DFT results

With PBE force theorem, Monte Carlo, we obtain for LiVF3 (#161) (transition: Curie) a Curie temperature TC from force-theorem exchange parameters of 12 K.